With OFR2, we obtain for ordered CeSeBr0.5Cl0.5 (P-4m2, tetragonal) (+2% uniaxial strain along [001]) (remark: doubtful: the average over energy may be far from the value at the Fermi level itself, and can even change the other way) a density of electronic states g(E) within roughly 0.2 eV on either side of the Fermi level of 1.752 states/eV per atom. Calculations on ordered In0.5Ga0.5As0.5Sb0.5 (P3m1, trigonal) (on the lattice of InGaPSb) with DFT-LDA yield a density of electronic states g(E) within roughly 0.2 eV on either side of the Fermi level of 0.125 states/eV per atom. Calculations on Co3Fe (P-6m2, hexagonal) with HSE06 hybrid DFT yield a density of electronic states g(E) within roughly 0.2 eV on either side of the Fermi level of 0.466 states/eV per atom, a near-EF spin polarization of -51.37 % and a maximum spin magnetic moment on a single atom of 3.133 μB. With MS-PBEl, we obtain for Mo2TaTe6 (C2/m, monoclinic) a density of electronic states g(E) within roughly 0.2 eV on either side of the Fermi level of 0.304 states/eV per atom.